{"formula": "In4Ga3P6As", "sg": "R3m", "case": "Si on the P site (SiP) (site 1 of 6), 1/18 substitution", "xc": "DFT (PBEsol)", "remark": "doubtful: it relaxed to a cell whose proportions differ from the given one's by over 8%", "ΔE_sub [eV]": 1.3}
{"formula": "ordered RuCl2.5Br0.5", "sg": "Amm2", "xc": "PBEsol+DMFT", "largest persistent d-electron local moment in the paramagnet [μB]": 0.356, "instantaneous d-shell moment (maximum over sites) [μB]": 1.406}
{"formula": "PdP3 (palladium phosphide)", "sg": "Im-3", "xc": "r2SCAN-L", "D(E) averaged from about 0.4 eV below to about 0.4 eV above EF [states/eV per atom]": 0.404}
{"formula": "HfMnO4 (hafnium manganese oxide)", "sg": "P2/c", "case": "F on the O site (FO) (next to 2 Hf and 1 Mn), 1/16 substitution", "xc": "HLE16", "remark": "not the ground state", "M_tot per cell [μB]": 13, "largest single-site spin moment (m_max) [μB]": 4.049}
{"formula": "Au7AgIn2Sn2 intermetallic", "sg": "C2/m", "case": "Bi on the Sn site (BiSn), 1/4 substitution", "xc": "r2SCAN meta-GGA", "remark": "doubtful", "ΔE_sub [eV]": 0.2}
{"formula": "Cs2U2O7", "sg": "C2/m", "case": "neutral U vacancy, 33-atom cell", "xc": "TASK", "largest single-site spin moment (m_max) [μB]": 0.404}
{"formula": "LiVO2 (lithium vanadium oxide)", "sg": "I41/amd", "case": "neutral interstitial Li (Li_i), 32-atom simulation cell, with respect to the elemental phases", "xc": "DFT (PBEsol)", "formation enthalpy [eV]": 2.1}
{"formula": "AgCuHgSnTe4", "sg": "I-4", "case": "neutral Sn vacancy, 32-atom cell", "xc": "DFT-LDA", "remark": "doubtful: the moment doesn't fit the electron count, so bands are partly filled on this k-mesh", "M_tot per cell [μB]": 0.716, "largest single-site spin moment (m_max) [μB]": 0.107}